Relaxed structures from a DFT study of Al(CH3)3 adsorbed on Al-terminated Al3Ti(110) precovered with 8.6 CH3 per nm²

They can include metastable forms and reference structures, such as a clean host or a free molecule. Learned potentials proposed many of the starting structures, and made any amorphous part.

A slab (Al67C15H45Ti18), relaxed in rev-vdW-DF2 with the first 48 atoms held:
145
Lattice="10.842 0 0 -2.7105 12.9145 0 0 0 27.5" pbc="T T F"
Al 1.355 2.152 6
Al 4.066 2.152 6
Al 6.776 2.152 6
Al 9.487 2.152 6
Al -1.355 6.457 6
Al 1.355 6.457 6
Al 4.066 6.457 6
Al 6.776 6.457 6
Al -1.355 10.762 6
Al 1.355 10.762 6
Al 4.066 10.762 6
Al 6.776 10.762 6
Al 0 0 7.355
Ti 2.711 0 7.355
Al 5.421 0 7.355
Ti 8.132 0 7.355
Ti 0 4.305 7.355
Al 2.71 4.305 7.355
Ti 5.421 4.305 7.355
Al 8.132 4.305 7.355
Al 0 8.61 7.355
Ti 2.711 8.61 7.355
Al 5.421 8.61 7.355
Ti 8.131 8.61 7.355
Al 1.355 2.152 8.71
Al 4.066 2.152 8.71
Al 6.776 2.152 8.71
Al 9.487 2.152 8.71
Al -1.355 6.457 8.71
Al 1.355 6.457 8.71
Al 4.066 6.457 8.71
Al 6.776 6.457 8.71
Al -1.355 10.762 8.71
Al 1.355 10.762 8.71
Al 4.066 10.762 8.71
Al 6.776 10.762 8.71
Ti 0 0 10.066
Al 2.711 0 10.066
Ti 5.421 0 10.066
Al 8.132 0 10.066
Al 0 4.305 10.066
Ti 2.71 4.305 10.066
Al 5.421 4.305 10.066
Ti 8.132 4.305 10.066
Ti 0 8.61 10.066
Al 2.711 8.61 10.066
Ti 5.421 8.61 10.066
Al 8.131 8.61 10.066
Al 1.35 2.139 11.434
Al 6.735 2.181 11.359
Al 9.443 2.179 11.419
Al -1.344 6.475 11.4
Al 4.067 6.471 11.366
Al 6.756 6.465 11.434
Al -1.342 10.774 11.352
Al 4.05 10.768 11.417
Al 6.786 10.79 11.429
Al 4.065 2.114 11.463
Al 1.397 6.421 11.452
Al 1.337 10.713 11.451
Ti 8.08 0.033 12.697
Ti -0.047 4.297 12.694
Ti 8.165 8.624 12.696
Al 10.748 0.103 12.844
Ti 5.42 4.273 12.827
Ti 2.775 8.549 12.797
Al 5.482 8.705 12.824
Ti -0.089 12.83 12.805
Al 2.703 4.229 12.893
Al 8.142 4.409 12.882
Al 0.063 8.503 12.909
Al 2.629 12.842 12.887
Al 6.732 2.05 13.963
Al 4.077 6.384 13.963
Al -1.364 10.605 13.959
Al 3.962 1.932 14.233
Al 9.416 2.052 14.25
Al 1.26 2.353 14.236
Al 1.297 6.177 14.242
Al 9.475 6.481 14.216
Al 6.776 6.571 14.209
Al 1.397 10.584 14.22
Al 4.096 10.907 14.162
Al 6.8 10.625 14.251
H 2.269 0.07 14.975
H 3.006 8.7 14.983
H 5.686 4.343 15.062
C -1.161 12.159 15.236
C 6.447 3.547 15.292
C 3.762 7.911 15.252
H 4.688 8.431 15.521
H -2.112 12.639 15.495
H 7.382 4.056 15.555
C 3.988 11.368 16.126
H -0.733 11.719 16.148
C 4.317 1.491 16.174
C 9.071 1.862 16.233
C 1.356 2.528 16.242
H 6.05 3.066 16.196
C 1.647 5.861 16.195
C 6.473 6.601 16.213
C -1.253 7.033 16.175
H 3.343 7.457 16.161
C 1.054 10.175 16.171
C 7.056 10.556 16.248
H 5.312 1.043 16.317
H 0.078 9.689 16.325
H 3.058 11.908 16.336
H 8.09 1.404 16.434
H 2.607 5.349 16.369
H -0.293 7.52 16.376
H 8.768 7.726 16.402
H 4.829 12.03 16.376
H 3.575 0.751 16.509
H 2.243 3.101 16.535
H 5.489 6.2 16.5
H 1.824 9.478 16.532
H 8.024 10.095 16.5
H 0.473 3.082 16.585
H 0.851 5.2 16.566
H 6.543 7.631 16.591
H 9.837 1.205 16.672
H 7.23 6.002 16.735
H 6.269 9.945 16.714
H 7.02 11.552 16.714
H 1.379 1.561 16.764
H 4.236 2.361 16.841
H 9.11 2.825 16.766
H 9.497 6.112 16.778
H 1.628 6.776 16.803
H 4.031 10.487 16.783
H 1.095 11.067 16.815
H -0.677 4.413 18.634
H 8.396 4.648 18.61
H 0.753 8.578 18.745
H 8.186 9.109 18.837
H 7.105 7.702 18.985
C 9.333 4.971 19.095
Al -1.241 6.93 19.059
H 1.373 6.953 19.137
C 0.564 7.67 19.341
C 8.061 8.129 19.326
H 9.273 4.624 20.142
H 0.664 7.973 20.398
H 7.952 8.335 20.405

A slab (Al67C15H45Ti18), relaxed in rev-vdW-DF2 with the first 48 atoms held:
145
Lattice="10.842 0 0 -2.7105 12.9145 0 0 0 27.5" pbc="T T F"
Al 1.355 2.152 6
Al 4.066 2.152 6
Al 6.776 2.152 6
Al 9.487 2.152 6
Al -1.355 6.457 6
Al 1.355 6.457 6
Al 4.066 6.457 6
Al 6.776 6.457 6
Al -1.355 10.762 6
Al 1.355 10.762 6
Al 4.066 10.762 6
Al 6.776 10.762 6
Al 0 0 7.355
Ti 2.711 0 7.355
Al 5.421 0 7.355
Ti 8.132 0 7.355
Ti 0 4.305 7.355
Al 2.71 4.305 7.355
Ti 5.421 4.305 7.355
Al 8.132 4.305 7.355
Al 0 8.61 7.355
Ti 2.711 8.61 7.355
Al 5.421 8.61 7.355
Ti 8.131 8.61 7.355
Al 1.355 2.152 8.71
Al 4.066 2.152 8.71
Al 6.776 2.152 8.71
Al 9.487 2.152 8.71
Al -1.355 6.457 8.71
Al 1.355 6.457 8.71
Al 4.066 6.457 8.71
Al 6.776 6.457 8.71
Al -1.355 10.762 8.71
Al 1.355 10.762 8.71
Al 4.066 10.762 8.71
Al 6.776 10.762 8.71
Ti 0 0 10.066
Al 2.711 0 10.066
Ti 5.421 0 10.066
Al 8.132 0 10.066
Al 0 4.305 10.066
Ti 2.71 4.305 10.066
Al 5.421 4.305 10.066
Ti 8.132 4.305 10.066
Ti 0 8.61 10.066
Al 2.711 8.61 10.066
Ti 5.421 8.61 10.066
Al 8.131 8.61 10.066
Al 4.082 10.783 11.32
Al 4.097 2.128 11.41
Al 1.36 2.152 11.41
Al 9.445 2.151 11.446
Al 6.77 6.449 11.424
Al -1.332 6.463 11.433
Al 1.389 6.496 11.356
Al 1.331 10.746 11.402
Al -1.386 10.771 11.439
Al 4.06 6.477 11.54
Al 6.776 2.131 11.556
Al 6.767 10.755 11.558
Ti 0.058 4.331 12.746
Ti 5.443 4.307 12.712
Ti 8.124 8.568 12.702
Al 2.64 12.774 12.737
Ti -0.014 12.9 12.735
Al 2.723 4.231 12.802
Al 5.419 8.594 12.796
Ti 2.699 8.662 12.767
Ti 5.381 12.863 12.75
Al 0.007 0.137 12.851
Al 8.221 4.385 12.898
Al -0.015 8.657 12.903
Al 1.465 6.404 13.935
Al 4.133 10.707 13.887
Al 4.308 2.047 14.111
Al 1.422 2.233 14.203
Al 9.521 2.273 14.19
Al 6.692 6.469 14.229
Al -1.535 10.731 14.171
Al 1.366 10.789 14.229
Al -1.292 6.548 14.279
H 7.484 0.374 14.735
H 2.82 8.648 14.83
Al 6.664 3.436 14.854
Al 4.258 4.945 14.879
Al 7.012 9.324 14.91
C 5.04 12.216 14.954
C 2.618 7.568 15.104
H 6.098 12.187 15.244
H 3.6 7.206 15.437
H 4.459 12.021 15.874
H 5.567 0.716 16.005
C 4.631 1.294 15.962
H 1.996 7.696 16.008
H 3.807 0.589 16.142
C 9.453 1.736 16.13
C -1.67 11.367 16.084
C 1.633 2.391 16.196
C 6.497 6.729 16.247
C 1.506 10.599 16.237
H 10.219 0.963 16.282
C -0.962 6.523 16.274
H 8.2 11.839 16.288
H -0.896 12.126 16.268
H 8.494 1.322 16.453
H 2.644 2.681 16.487
H 0.059 6.203 16.536
H 5.59 7.278 16.542
H 0.936 3.153 16.573
H 0.862 9.766 16.564
H 2.532 10.352 16.559
H 1.408 1.437 16.694
H 7.356 7.265 16.675
H -1.121 7.524 16.711
C 6.285 9.819 16.695
H 4.644 2.016 16.789
H 9.698 2.586 16.781
C 6.931 3.392 16.822
C 3.611 5.03 16.764
H 2.513 5.104 16.768
H 6.469 5.763 16.766
H 9.192 5.82 16.772
H 5.242 9.485 16.826
H -1.528 10.554 16.814
H 1.192 11.497 16.784
H 6.331 10.893 16.911
H 7.852 3.916 17.117
H 6.985 2.37 17.217
H 4.063 5.925 17.218
H 6.086 3.883 17.326
H 3.916 4.136 17.325
H 6.887 9.31 17.465
H 1.783 7.887 18.361
H 3.544 8.13 18.496
H 0.516 4.898 18.722
C 2.668 7.667 18.982
H 1.533 3.525 19.224
Al 2.9 5.738 19.349
C 1.305 4.584 19.425
H 5.482 5.642 19.642
H 4.779 4.035 19.945
H 2.521 8.213 19.93
C 4.619 5.116 20.085
H 0.856 4.625 20.434
H 4.667 5.3 21.173

A slab (Al67C15H45Ti18), relaxed in rev-vdW-DF2 with the first 48 atoms held:
145
Lattice="10.842 0 0 -2.7105 12.9145 0 0 0 27.5" pbc="T T F"
Al 1.355 2.152 6
Al 4.066 2.152 6
Al 6.776 2.152 6
Al 9.487 2.152 6
Al -1.355 6.457 6
Al 1.355 6.457 6
Al 4.066 6.457 6
Al 6.776 6.457 6
Al -1.355 10.762 6
Al 1.355 10.762 6
Al 4.066 10.762 6
Al 6.776 10.762 6
Al 0 0 7.355
Ti 2.711 0 7.355
Al 5.421 0 7.355
Ti 8.132 0 7.355
Ti 0 4.305 7.355
Al 2.71 4.305 7.355
Ti 5.421 4.305 7.355
Al 8.132 4.305 7.355
Al 0 8.61 7.355
Ti 2.711 8.61 7.355
Al 5.421 8.61 7.355
Ti 8.131 8.61 7.355
Al 1.355 2.152 8.71
Al 4.066 2.152 8.71
Al 6.776 2.152 8.71
Al 9.487 2.152 8.71
Al -1.355 6.457 8.71
Al 1.355 6.457 8.71
Al 4.066 6.457 8.71
Al 6.776 6.457 8.71
Al -1.355 10.762 8.71
Al 1.355 10.762 8.71
Al 4.066 10.762 8.71
Al 6.776 10.762 8.71
Ti 0 0 10.066
Al 2.711 0 10.066
Ti 5.421 0 10.066
Al 8.132 0 10.066
Al 0 4.305 10.066
Ti 2.71 4.305 10.066
Al 5.421 4.305 10.066
Ti 8.132 4.305 10.066
Ti 0 8.61 10.066
Al 2.711 8.61 10.066
Ti 5.421 8.61 10.066
Al 8.131 8.61 10.066
Al 1.383 2.128 11.444
Al 4.075 2.18 11.395
Al 9.537 2.188 11.445
Al 1.334 6.48 11.417
Al 4.063 6.476 11.422
Al 9.452 6.486 11.417
Al 1.371 10.723 11.382
Al 6.797 10.74 11.35
Al 6.799 2.161 11.46
Al 6.758 6.448 11.453
Al -1.349 10.765 11.465
Al 4.086 10.76 11.461
Ti -0.022 4.401 12.648
Ti 0.13 12.889 12.723
Ti 8.278 0.013 12.797
Ti 5.341 4.269 12.816
Al 2.675 4.402 12.756
Al -0.06 8.614 12.835
Al 5.373 8.59 12.789
Ti 8.094 8.627 12.782
Ti 2.675 8.653 12.78
Al 5.561 0.006 12.889
Al 0.153 0.121 12.937
Al 8.107 4.265 12.906
Al 6.916 10.805 13.892
Al 4.019 2.074 13.979
Al 1.461 10.909 14
Al 9.537 2.254 14.145
Al 6.775 6.22 14.219
Al 1.333 6.545 14.199
Al -1.353 6.555 14.221
Al 4.076 6.701 14.229
Al 4.211 10.889 14.242
Al 6.855 1.985 14.27
H 1.442 2.553 14.295
C 1.402 3.655 14.254
Al -1.217 11.03 14.264
H 0.351 3.989 14.516
H 5.084 4.432 14.904
H 7.854 8.461 14.921
H 2.345 8.642 15.146
H 1.888 4.014 15.164
C 7.128 9.276 15.193
C 4.422 3.582 15.254
H 6.18 8.795 15.442
C 1.626 9.463 15.385
Al 5.916 12.906 15.383
Al 2.909 0.181 15.604
H 3.516 4.067 15.621
H 0.658 9.003 15.601
C 9.808 2.949 16.039
H 9.396 3.97 16.012
H 4.961 3.212 16.13
H 7.562 9.691 16.113
C 6.973 5.727 16.17
C 1.484 5.995 16.154
C 4.282 6.997 16.222
C -1.25 7.054 16.192
C 4.388 10.472 16.222
C 6.824 2.057 16.303
H 0.023 3.016 16.31
H 7.87 5.112 16.306
H 2.019 9.925 16.3
C -1.207 10.73 16.275
H 0.531 0.982 16.42
H 0.634 5.355 16.418
H 2.402 5.455 16.407
H -0.373 7.674 16.403
H 4.042 9.444 16.367
H 2.707 12.62 16.409
H 6.11 5.128 16.479
H 5.189 7.559 16.469
H 8.706 7.626 16.487
H -1.304 9.651 16.459
H 7.011 3.098 16.606
H 3.423 7.569 16.593
H 5.417 10.496 16.59
H 5.854 1.737 16.693
C 1.558 0.988 16.796
H 4.318 6.061 16.794
H 1.455 6.876 16.809
H -0.287 11.027 16.799
H -2.038 11.247 16.771
C 1.705 12.67 16.847
H 7.558 1.462 16.862
H 9.301 2.422 16.851
H -1.193 6.178 16.851
H 7.043 6.581 16.853
H 3.788 11.117 16.876
H 1.834 2.037 17.01
C 6.396 12.643 17.29
H 1.538 11.744 17.42
H 6.995 11.733 17.438
H 4.412 0.573 17.59
H 9.674 0.569 17.71
H 1.579 0.447 17.756
H 5.473 12.517 17.876

A slab (Al67C15H45Ti18), relaxed in rev-vdW-DF2 with the first 48 atoms held:
145
Lattice="10.842 0 0 -2.7105 12.9145 0 0 0 27.5" pbc="T T F"
Al 1.355 2.152 6
Al 4.066 2.152 6
Al 6.776 2.152 6
Al 9.487 2.152 6
Al -1.355 6.457 6
Al 1.355 6.457 6
Al 4.066 6.457 6
Al 6.776 6.457 6
Al -1.355 10.762 6
Al 1.355 10.762 6
Al 4.066 10.762 6
Al 6.776 10.762 6
Al 0 0 7.355
Ti 2.711 0 7.355
Al 5.421 0 7.355
Ti 8.132 0 7.355
Ti 0 4.305 7.355
Al 2.71 4.305 7.355
Ti 5.421 4.305 7.355
Al 8.132 4.305 7.355
Al 0 8.61 7.355
Ti 2.711 8.61 7.355
Al 5.421 8.61 7.355
Ti 8.131 8.61 7.355
Al 1.355 2.152 8.71
Al 4.066 2.152 8.71
Al 6.776 2.152 8.71
Al 9.487 2.152 8.71
Al -1.355 6.457 8.71
Al 1.355 6.457 8.71
Al 4.066 6.457 8.71
Al 6.776 6.457 8.71
Al -1.355 10.762 8.71
Al 1.355 10.762 8.71
Al 4.066 10.762 8.71
Al 6.776 10.762 8.71
Ti 0 0 10.066
Al 2.711 0 10.066
Ti 5.421 0 10.066
Al 8.132 0 10.066
Al 0 4.305 10.066
Ti 2.71 4.305 10.066
Al 5.421 4.305 10.066
Ti 8.132 4.305 10.066
Ti 0 8.61 10.066
Al 2.711 8.61 10.066
Ti 5.421 8.61 10.066
Al 8.131 8.61 10.066
Al 1.349 2.138 11.432
Al 6.734 2.179 11.359
Al 9.443 2.174 11.418
Al -1.343 6.476 11.405
Al 4.067 6.472 11.37
Al 6.757 6.461 11.435
Al 1.342 10.716 11.437
Al -1.343 10.774 11.355
Al 4.054 10.77 11.412
Al 6.784 10.787 11.434
Al 4.065 2.112 11.462
Al 1.397 6.424 11.465
Ti 8.078 0.033 12.697
Ti -0.047 4.292 12.69
Ti 8.165 8.619 12.696
Al 10.75 0.093 12.85
Ti 5.419 4.267 12.828
Ti 2.774 8.55 12.797
Al 5.479 8.693 12.823
Ti -0.086 12.826 12.805
Al 2.705 4.22 12.892
Al 8.137 4.394 12.87
Al 0.061 8.509 12.907
Al 2.631 12.842 12.884
Al 6.73 2.046 13.964
Al 4.069 6.381 13.969
Al -1.364 10.606 13.961
Al 4.098 10.883 14.139
Al 3.961 1.926 14.232
Al 1.258 2.337 14.231
Al 9.476 6.43 14.196
Al 6.768 6.56 14.216
Al 1.397 10.577 14.204
Al 9.413 2.038 14.255
Al 1.29 6.101 14.29
Al 6.806 10.594 14.26
H 2.265 0.039 15.019
H 2.989 8.677 14.995
H 5.676 4.342 15.055
C 6.441 3.549 15.286
C 3.747 7.893 15.274
C -1.175 12.137 15.27
H 7.373 4.061 15.55
H 4.67 8.418 15.543
H -2.127 12.623 15.513
C -1.238 7.141 16.086
C 4.031 11.421 16.084
C 4.317 1.495 16.172
C 9.079 1.899 16.245
C 1.369 2.531 16.235
H 6.043 3.069 16.19
C 6.504 6.606 16.225
H 3.327 7.44 16.181
H -0.286 7.664 16.231
C 1.128 10.251 16.194
H -0.772 11.689 16.19
H 5.311 1.05 16.324
C 1.608 5.866 16.257
H 8.793 7.859 16.265
C 7.042 10.53 16.259
H 3.108 11.98 16.283
H 4.878 12.087 16.299
H 0.17 9.745 16.384
H 3.576 0.757 16.511
H 8.093 1.463 16.465
H 2.258 3.108 16.515
H 2.567 5.368 16.471
H 5.532 6.191 16.53
H 1.951 9.607 16.537
H 8 10.057 16.524
H 0.49 3.088 16.578
H 0.804 5.219 16.636
H 6.565 7.641 16.593
H 9.838 1.243 16.698
H 9.137 2.877 16.747
H 7.286 6.027 16.735
H 6.24 9.934 16.72
H 1.161 11.216 16.726
H 7.017 11.529 16.721
H 1.398 1.569 16.764
H 4.233 2.366 16.839
H -1.304 6.341 16.84
H 1.571 6.807 16.824
H 4.077 10.569 16.777
H -1.026 8.77 18.628
H 3.432 8.981 18.605
H -1.419 10.507 18.633
H 2.142 7.768 18.806
H 2.692 12.276 18.853
H 0.989 12.792 18.911
Al 1.142 10.18 18.986
C 2.498 8.753 19.146
C -0.777 9.738 19.093
C 1.707 12.046 19.289
H 2.782 8.634 20.206
H -1.088 9.669 20.15
H 1.796 12.224 20.376

A slab (Al67C15H45Ti18), relaxed in rev-vdW-DF2 with the first 48 atoms held:
145
Lattice="10.842 0 0 -2.7105 12.9145 0 0 0 27.5" pbc="T T F"
Al 1.355 2.152 6
Al 4.066 2.152 6
Al 6.776 2.152 6
Al 9.487 2.152 6
Al -1.355 6.457 6
Al 1.355 6.457 6
Al 4.066 6.457 6
Al 6.776 6.457 6
Al -1.355 10.762 6
Al 1.355 10.762 6
Al 4.066 10.762 6
Al 6.776 10.762 6
Al 0 0 7.355
Ti 2.711 0 7.355
Al 5.421 0 7.355
Ti 8.132 0 7.355
Ti 0 4.305 7.355
Al 2.71 4.305 7.355
Ti 5.421 4.305 7.355
Al 8.132 4.305 7.355
Al 0 8.61 7.355
Ti 2.711 8.61 7.355
Al 5.421 8.61 7.355
Ti 8.131 8.61 7.355
Al 1.355 2.152 8.71
Al 4.066 2.152 8.71
Al 6.776 2.152 8.71
Al 9.487 2.152 8.71
Al -1.355 6.457 8.71
Al 1.355 6.457 8.71
Al 4.066 6.457 8.71
Al 6.776 6.457 8.71
Al -1.355 10.762 8.71
Al 1.355 10.762 8.71
Al 4.066 10.762 8.71
Al 6.776 10.762 8.71
Ti 0 0 10.066
Al 2.711 0 10.066
Ti 5.421 0 10.066
Al 8.132 0 10.066
Al 0 4.305 10.066
Ti 2.71 4.305 10.066
Al 5.421 4.305 10.066
Ti 8.132 4.305 10.066
Ti 0 8.61 10.066
Al 2.711 8.61 10.066
Ti 5.421 8.61 10.066
Al 8.131 8.61 10.066
Al 1.383 2.127 11.444
Al 4.075 2.18 11.395
Al 9.537 2.187 11.445
Al 1.333 6.48 11.417
Al 4.063 6.476 11.422
Al 9.451 6.486 11.417
Al 1.37 10.723 11.382
Al 6.797 10.74 11.35
Al 6.799 2.16 11.459
Al 6.758 6.448 11.453
Al -1.349 10.765 11.464
Al 4.086 10.76 11.46
Ti -0.023 4.401 12.648
Ti 0.13 12.889 12.723
Ti 8.277 0.012 12.797
Ti 5.34 4.269 12.816
Al 2.674 4.403 12.755
Al -0.061 8.613 12.835
Al 5.373 8.589 12.789
Ti 8.093 8.627 12.782
Ti 2.674 8.652 12.779
Al 5.56 0.006 12.889
Al 0.153 0.121 12.936
Al 8.106 4.265 12.907
Al 6.915 10.806 13.892
Al 4.018 2.073 13.979
Al 1.46 10.908 14
Al 9.536 2.253 14.145
Al 6.773 6.22 14.218
Al 1.331 6.545 14.201
Al -1.355 6.554 14.22
Al 4.074 6.701 14.229
Al 4.21 10.887 14.241
Al 6.854 1.986 14.269
H 1.446 2.555 14.293
C 1.401 3.657 14.253
Al -1.218 11.029 14.263
H 0.348 3.987 14.514
H 5.079 4.432 14.904
H 7.851 8.461 14.921
H 2.34 8.642 15.148
H 1.885 4.018 15.163
C 7.125 9.276 15.193
C 4.42 3.58 15.255
H 6.177 8.795 15.442
C 1.621 9.463 15.387
Al 5.911 12.906 15.384
Al 2.906 0.18 15.602
H 3.512 4.063 15.622
H 0.652 9.003 15.6
C 9.804 2.946 16.04
H 9.377 3.961 16.019
H 4.959 3.21 16.13
H 7.558 9.691 16.113
C 6.969 5.727 16.169
C 1.48 5.994 16.155
C 4.278 6.997 16.223
C -1.253 7.053 16.191
C 4.383 10.471 16.221
C 6.823 2.056 16.302
H 0.02 3.028 16.307
H 7.866 5.113 16.307
H 2.012 9.925 16.303
C -1.211 10.731 16.274
H 0.527 0.985 16.413
H 0.63 5.353 16.418
H 2.399 5.454 16.407
H -0.377 7.673 16.403
H 4.035 9.443 16.365
H 2.703 12.619 16.41
H 6.106 5.128 16.478
H 5.184 7.56 16.471
H 8.703 7.624 16.486
H -1.308 9.652 16.458
H 7.008 3.097 16.604
H 3.418 7.568 16.593
H 5.412 10.492 16.59
H 5.854 1.734 16.691
C 1.554 0.99 16.791
H 4.315 6.061 16.795
H -1.197 6.177 16.85
H 1.451 6.874 16.811
H -0.291 11.028 16.799
H -2.042 11.248 16.768
C 1.701 12.67 16.848
H 7.559 1.463 16.862
H 9.31 2.409 16.853
H 7.038 6.582 16.852
H 3.785 11.116 16.875
H 1.829 2.039 17.005
C 6.393 12.638 17.29
H 1.533 11.745 17.422
H 6.988 11.725 17.436
H 4.408 0.574 17.589
H 9.675 0.56 17.71
H 1.571 0.45 17.752
H 5.47 12.515 17.878

A slab (Al66C12H36Ti18), relaxed in rev-vdW-DF2 with the first 48 atoms held:
132
Lattice="10.842 0 0 -2.7105 12.9145 0 0 0 27.5" pbc="T T F"
Al 1.355 2.152 6
Al 4.066 2.152 6
Al 6.776 2.152 6
Al 9.487 2.152 6
Al -1.355 6.457 6
Al 1.355 6.457 6
Al 4.066 6.457 6
Al 6.776 6.457 6
Al -1.355 10.762 6
Al 1.355 10.762 6
Al 4.066 10.762 6
Al 6.776 10.762 6
Al 0 0 7.355
Ti 2.711 0 7.355
Al 5.421 0 7.355
Ti 8.132 0 7.355
Ti 0 4.305 7.355
Al 2.71 4.305 7.355
Ti 5.421 4.305 7.355
Al 8.132 4.305 7.355
Al 0 8.61 7.355
Ti 2.711 8.61 7.355
Al 5.421 8.61 7.355
Ti 8.131 8.61 7.355
Al 1.355 2.152 8.71
Al 4.066 2.152 8.71
Al 6.776 2.152 8.71
Al 9.487 2.152 8.71
Al -1.355 6.457 8.71
Al 1.355 6.457 8.71
Al 4.066 6.457 8.71
Al 6.776 6.457 8.71
Al -1.355 10.762 8.71
Al 1.355 10.762 8.71
Al 4.066 10.762 8.71
Al 6.776 10.762 8.71
Ti 0 0 10.066
Al 2.711 0 10.066
Ti 5.421 0 10.066
Al 8.132 0 10.066
Al 0 4.305 10.066
Ti 2.71 4.305 10.066
Al 5.421 4.305 10.066
Ti 8.132 4.305 10.066
Ti 0 8.61 10.066
Al 2.711 8.61 10.066
Ti 5.421 8.61 10.066
Al 8.131 8.61 10.066
Al 4.082 10.782 11.32
Al 4.096 2.129 11.41
Al 9.446 2.15 11.444
Al 1.36 2.153 11.41
Al 6.77 6.449 11.424
Al -1.331 6.462 11.431
Al 1.389 6.496 11.357
Al 1.332 10.746 11.401
Al -1.385 10.771 11.438
Al 4.059 6.477 11.54
Al 6.776 2.132 11.557
Al 6.768 10.755 11.557
Ti 0.06 4.329 12.745
Ti 5.44 4.309 12.715
Ti 8.126 8.567 12.7
Al 2.64 12.774 12.737
Ti -0.014 12.9 12.735
Ti 5.38 12.863 12.748
Al 0.006 0.136 12.85
Al 2.727 4.234 12.812
Al 5.419 8.593 12.797
Ti 2.7 8.661 12.768
Al 8.222 4.384 12.892
Al -0.014 8.656 12.903
Al 1.467 6.402 13.937
Al 4.132 10.708 13.885
Al 4.305 2.047 14.108
Al 1.419 2.233 14.203
Al 9.517 2.267 14.186
Al 6.693 6.463 14.224
Al -1.535 10.73 14.17
Al 1.365 10.788 14.228
Al -1.292 6.541 14.27
H 7.485 0.375 14.735
Al 6.674 3.413 14.837
H 2.83 8.64 14.838
Al 4.272 4.933 14.916
Al 7.016 9.315 14.908
C 5.04 12.216 14.954
C 2.598 7.569 15.122
H 6.098 12.186 15.243
H 3.56 7.187 15.486
H 4.458 12.023 15.873
H 5.555 0.704 15.999
C 4.622 1.287 15.957
H 1.949 7.715 16.004
H 3.793 0.586 16.134
C 9.461 1.728 16.126
C -1.672 11.366 16.083
C 1.634 2.396 16.196
C 6.52 6.726 16.241
C 1.506 10.601 16.239
H 10.23 0.958 16.276
C -0.96 6.489 16.266
H 8.196 11.834 16.286
H -0.9 12.128 16.267
H 8.504 1.31 16.452
H 2.644 2.698 16.48
H 0.049 6.127 16.523
H 5.602 7.248 16.547
H 0.933 3.155 16.57
H 0.864 9.766 16.567
H 2.535 10.361 16.556
H 1.419 1.441 16.697
H 7.371 7.284 16.659
H -1.083 7.491 16.709
C 6.287 9.814 16.691
H 4.636 2.01 16.783
H 9.704 2.579 16.776
C 6.934 3.371 16.807
C 3.633 5.027 16.795
H 2.536 5.103 16.833
H 6.524 5.759 16.759
H 9.166 5.81 16.755
H 5.249 9.469 16.824
H -1.528 10.553 16.813
H 1.189 11.499 16.784
H 6.321 10.89 16.898
H 7.858 3.889 17.103
H 6.978 2.349 17.203
H 6.087 3.87 17.299
H 4.052 5.9 17.317
H 3.918 4.133 17.369
H 6.895 9.318 17.464
